First-principles data

| Compound | Space group | Method | Remark | Result |
|---|---|---|---|---|
| Ba3 O1 Sn1 | Imma, orthorhombic | r2SCAN+rVV10 | - | states at Fermi level with spin-orbit coupling 0.005 per eV per atom |
| In1 S5 Sr2 Te1 | Cmc2_1, orthorhombic | r2SCAN+rVV10 | - | states at Fermi level with spin-orbit coupling 0.05 per eV per atom |
| Ag1 Au3 Ba2 Sb4 | P-4m2, tetragonal | r2SCAN+rVV10 | - | states at Fermi level with spin-orbit coupling 0.37 per eV per atom |
| Ca3 Mg1 Pt8 | R3m, rhombohedral | r2SCAN | - | states at Fermi level with spin-orbit coupling 0.64 per eV per atom; cohesive energy with spin-orbit coupling 5.00 eV/atom |
| Ag1 Bi2 La1 | P4/nmm, tetragonal | r2SCAN+rVV10 | - | states at Fermi level with spin-orbit coupling 0.24 per eV per atom |
| Au2CuAl | Cm | r2SCAN | - | states at Fermi level with spin-orbit coupling 0.25 per eV per atom |
| Ca3 La1 Tl4 | R-3m, rhombohedral | r2SCAN | - | states at Fermi level with spin-orbit coupling 0.65 per eV per atom |
| U3Fe2Si7 | Cmmm | r2SCAN | - | states at Fermi level with spin-orbit coupling 0.68 per eV per atom |
| V5Ru2Ir | I4/mmm | r2SCAN | - | states at Fermi level with spin-orbit coupling 0.91 per eV per atom; cohesive energy with spin-orbit coupling 5.62 eV/atom |
| As4 Ir3 La2 Ru1 | P-4m2, tetragonal | r2SCAN | - | states at Fermi level with spin-orbit coupling 0.40 per eV per atom |
| Sr2AgAu3Zn4 | P-4m2 | r2SCAN | - | states at Fermi level with spin-orbit coupling 0.40 per eV per atom |
| Sc2 Sn1 Zn5 | Cmcm, orthorhombic | r2SCAN | - | states at Fermi level with spin-orbit coupling 0.35 per eV per atom |
| Ba3 Ho2 O9 Os1 | P-3m1, trigonal | r2SCAN | 4f levels left out | states at Fermi level with spin-orbit coupling 0.19 per eV per atom |
| Mn1 O2 Se3 U2 | I4/mmm, tetragonal | r2SCAN | - | states at Fermi level with spin-orbit coupling 0.34 per eV per atom |
| Ba2 Bi4 Pd1 Pt1 | Amm2, orthorhombic | r2SCAN+rVV10 | - | states at Fermi level with spin-orbit coupling 0.35 per eV per atom |
| Ir1 Mg1 Ni1 | Imma, orthorhombic | r2SCAN | - | states at Fermi level with spin-orbit coupling 0.64 per eV per atom; cohesive energy with spin-orbit coupling 4.50 eV/atom |
| Pd1 Pt2 Sb1 | P4/mmm, tetragonal | r2SCAN | - | states at Fermi level with spin-orbit coupling 0.87 per eV per atom |
| NiPt | I4/mmm | r2SCAN | - | states at Fermi level with spin-orbit coupling 0.87 per eV per atom; cohesive energy with spin-orbit coupling 4.93 eV/atom |
| C2 Cr4 Ge1 Sn1 | P-6m2, hexagonal | r2SCAN | - | states at Fermi level with spin-orbit coupling 0.49 per eV per atom |
| CoGaSn | C2/m | r2SCAN | - | states at Fermi level with spin-orbit coupling 0.35 per eV per atom |
| Co2 Sb2 Sc1 Ti1 | Pmn2_1, orthorhombic | r2SCAN | - | states at Fermi level with spin-orbit coupling 1.00 per eV per atom |
| Hf1 Sc1 Se3 | C2/m, monoclinic | r2SCAN | - | states at Fermi level with spin-orbit coupling 0.36 per eV per atom |
| Bi2 Ca1 Ga1 | P4/nmm, tetragonal | r2SCAN+rVV10 | - | states at Fermi level with spin-orbit coupling 0.40 per eV per atom |
| Ni5 Ta1 | Cmmm, orthorhombic | r2SCAN | - | states at Fermi level with spin-orbit coupling 0.72 per eV per atom; cohesive energy with spin-orbit coupling 5.26 eV/atom |
| Co5 Mn1 Pt6 | P2/m, monoclinic | r2SCAN | - | states at Fermi level with spin-orbit coupling 0.64 per eV per atom; cohesive energy with spin-orbit coupling 4.98 eV/atom |
| Hf2 Mg1 N6 Zr3 | C2/m, monoclinic | r2SCAN | - | states at Fermi level with spin-orbit coupling 0.25 per eV per atom; cohesive energy with spin-orbit coupling 6.78 eV/atom |
| Ga1 In4 Sn1 | P4/mmm, tetragonal | r2SCAN | - | states at Fermi level with spin-orbit coupling 0.44 per eV per atom |
| BaPtOsO6 | P312 | r2SCAN | - | states at Fermi level with spin-orbit coupling 0.19 per eV per atom |
| Au2 C1 N1 Ti4 | P-3m1, trigonal | r2SCAN | - | states at Fermi level with spin-orbit coupling 0.49 per eV per atom |
| Co1 Hf5 Mn4 | P4/mmm, tetragonal | r2SCAN | - | states at Fermi level with spin-orbit coupling 0.76 per eV per atom; cohesive energy with spin-orbit coupling 4.86 eV/atom |
| Ag4 Hf1 | I4/m, tetragonal | r2SCAN | - | states at Fermi level with spin-orbit coupling 0.22 per eV per atom |
| Hf1 Rh2 Sn1 | I4/mmm, tetragonal | r2SCAN | - | states at Fermi level with spin-orbit coupling 0.29 per eV per atom |